Calculated properties

crystal	space group	case	theory	vacuum work function [eV]
trigonal Os3AlSi2	P-3m1	(11-20) surface plane	r2SCAN	5.0